Simulation summary

amorphous Al2O3 on amorphous SiO2, O atom (bonded to 3 Al at 1.74 to 1.91 Å; 3.6 Å from the defect's centre; 1.5 Å into the amorphous Al2O3 from the interface) at an O vacancy with added 2 F (charge 0; 0.2 Å into the amorphous Al2O3 from the interface) in a stack; HSE06 ΔSCF (remark: atoms' shifts narrowly missed their lab check; one small model of the interface); core-level shift (CLS) of O 1s from its mean binding energy inside the pristine (defect-free) amorphous Al<sub>2</sub>O<sub>3</sub> -0.48 eV
amorphous Al<sub>2</sub>O<sub>3</sub>/amorphous In<sub>3</sub>GaZn<sub>2</sub>O<sub>8</sub> heterostructure, O atom (bonded to 1 H at 0.98 Å, 1 Zn at 2.00 Å and 2 In at 2.11 to 2.50 Å; bonded to the added H; 6.6 Å into the amorphous In3GaZn2O8 from the other interface) at W on In's site with added H (charge +4; 7.1 Å into the amorphous In3GaZn2O8 from the interface) in a stack; HSE06 ΔSCF (remark: atoms' shifts narrowly missed their lab check; one small model of the interface; includes a wider rearrangement of the stack); core-level shift (CLS) of O 1s from its mean binding energy inside the pristine (defect-free) amorphous In<sub>3</sub>GaZn<sub>2</sub>O<sub>8</sub> 2.65 eV
Ir(111), with a quarter layer of O in fcc hollows (2×2), O atom (bonded to C, and to Ir of the surface) of intact adsorbed EtCOOH, coverage 0.98 per nm²; PBEsol ΔSCF on r2SCAN+rVV10 geometries (remark: not checked against measurements; at best metastable, as a reacted form is lower); core-level O 1s binding-energy shift (relative to O bonded to C in gaseous EtCOOH, after adding the adsorbate-free surface's work function) -0.30 eV
clean h-La<sub>2</sub>O<sub>3</sub>(0001) surface, O atom (bonded to H and C, and to La of the surface; donating an H bond to O) of intact adsorbed acetylacetone (enol), coverage 0.83 per nm²; HSE06 ΔSCF on r2SCAN+rVV10 geometries (remark: not checked against measurements; at best metastable, as a reacted form is lower; a little less sure, as it converged slowly); oxygen 1s core-level binding-energy shift relative to O bonded to H and C in gaseous Hacac -1.95 eV
amorphous SiO<sub>2</sub>/amorphous InGaZnO<sub>4</sub> heterostructure, O atom (bonded to 1 H at 0.97 Å, 1 Zn at 2.12 Å and 2 In at 2.16 to 2.26 Å; bonded to the added H; 2.1 Å into the amorphous InGaZnO4 from the interface) at a Ga vacancy with added 2 H (charge +1; 2.1 Å into the amorphous InGaZnO4 from the interface) in a stack; PBEsol ΔSCF on HSE06 geometries (remark: atoms' shifts narrowly missed their lab check; one small model of the interface; includes a wider rearrangement of the stack; an unsure alignment; atoms move off their sites); O 1s binding energy shift with respect to the same atom without the defect 1.61 eV; initial-state O 1s binding energy shift relative to the same atom in the defect-free structure 0.89 eV; ΔE<sub>B</sub>^final(O 1s), screening term only, vs. the same atom without the defect 0.72 eV
monoclinic HfO2(010) between TiN(001) electrodes, O atom (bonded to 1 Mg at 2.05 Å and 3 Hf at 2.11 to 2.19 Å; bonded to the added Mg; 4.3 Å into the monoclinic HfO2(010) from the electrode's outer plane) at Mg on Hf's site (3.2 Å into the monoclinic HfO2(010) from the electrode's outer plane) in a stack; LAK ΔSCF on r2SCAN geometries (remark: atoms' shifts narrowly missed their lab check; one small model of the interface; the stack has a lower, rebuilt form; the shift's zero is unsure by a few tenths of an eV); O 1s BE shift (zero at the mean line of defect-free monoclinic HfO<sub>2</sub>(010), 3–5.5 Å from the metal) -0.01 eV
SiO<sub>2</sub> on the basal planes of 4H-SiC, O atom (bonded to 2 Si at 1.59 to 1.64 Å with an angle of 168°; 2.8 Å from the defect's centre; 2.6 Å into the amorphous SiO2 from the interface at the Si face (0001) of 4H-SiC) at a Si dangling bond (backed by three C) with added SH (charge 0; 0.8 Å into the amorphous SiO2 from the interface at the Si face (0001) of 4H-SiC) in a stack; r2SCAN ΔSCF on HSE06 geometries (remark: atoms' shifts narrowly missed their lab check; one small model of the interface); O 1s binding energy shift with respect to the same atom without the defect -0.78 eV
amorphous indium gallium zinc oxide with an atomic ratio of In:Ga:Zn = 1:4:1, O atom (neighbours Ga at 1.87 Å (which has 4 O), Ga at 1.90 Å (5 O), Zn at 2.00 Å (4 O)), defect-free, quenched sample 4; HSE06 ΔSCF on r2SCAN geometries (remark: not checked against measurements; a learned potential made the glass); O 1s core-level shift (CLS) from the mean O binding energy in the pristine film -0.33 eV
amorphous indium gallium zinc oxide with an atomic ratio of In:Ga:Zn = 2:3:1, O atom (neighbours Ga at 1.89 Å (which has 5 O), Zn at 2.12 Å (5 O), In at 2.24 Å (6 O), In at 2.33 Å (6 O)), defect-free, quenched sample 3; HSE06 ΔSCF on r2SCAN geometries (remark: not checked against measurements; a learned potential made the glass); O 1s core-level shift (CLS) from the mean O binding energy in the pristine film -0.76 eV
hydroxylated monoclinic ZrO2(-111), with 4.5 bridging OH per nm², O atom (bonded to C and Si, and to Zr of the surface; accepting an H bond from O) of intact adsorbed SiMe3(OEt), coverage 0.75 per nm²; PBEsol ΔSCF on r2SCAN+rVV10 geometries (remark: not checked against measurements; a bond of the surface opens); core-level O 1s binding-energy shift (relative to O bonded to C and Si in gaseous SiMe3(OEt)) 0.29 eV
amorphous In-Ga oxide (In:Ga = 2:1), O atom (of a hydroxyl; neighbours Ga at 1.93 Å (which has 5 O), In at 2.34 Å (6 O), In at 2.40 Å (5 O); H at 0.984 Å; 0.98 Å from the defect) at interstitial H (charge -1; as a hydroxyl; nearest metals Ga at 2.4 Å, In at 2.5 Å, In at 2.7 Å, In at 2.9 Å and In at 3.0 Å); r2SCAN ΔSCF (remark: a learned potential made the glass; the structure isn't a minimum in HSE06; it may ionize in a larger cell; metals trap two of the electrons, and in HSE06 such forms are almost never as stable as charge +1; without the cell's charged background, about 0.2 eV higher per unit of positive charge); O 1s core-level shift (CLS) from the mean O binding energy in the pristine film 1.71 eV
gaseous tetrachlorooxomolybdenum (MoOCl4), O atom (bonded to Mo), isolated molecule; all-electron r2SCAN ΔSCF on r2SCAN+rVV10 geometries (remark: its lab check passed, but lacked some of these elements); O 1s binding energy shift relative to O bonded to 2 H in gas-phase H<sub>2</sub>O -0.77 eV